[HSE06-D3(BJ)//r2SCAN+rVV10] α-Al2O3(0001) slab with a fluorinated surface holding 15.3 F per nm², ligand transfer F* + Al(CH3)3 → CH3* + AlF(CH3)2, which hands CH3 to a top Al atom (originally bonded to 3 O and 3 F; already with 1 CH3 in place of as many F), surface unit cell of 1.37 nm² (remark: r2SCAN+rVV10 missed its lab check on barriers; a surface atom is also pulled from its site; other bonds change too; the product has a lower form): max_(i<j) (Ej − Ei) along the reaction path, including desorption = 3.26 eV